* a-InGaZnO4 cooled at a rate of 270 × 10¹² K/s, In atom (bonded to 4 O and 1 H; to 5 O without the defect; 2.32 Å from the defect) at an O vacancy holding one H (charge +1; as H on metal; the missing O was bonded to 2 In and 1 Ga; nearest metals Ga at 1.9 Å, In at 2.3 Å, In at 2.6 Å, Zn at 2.8 Å and In at 3.1 Å): DFT-r2SCAN (remark: such values missed their lab check, which had only other elements; a learned potential made the glass) ¹¹⁵In C_Q 425 MHz, asymmetry parameter of the nuclear quadrupole interaction 0.35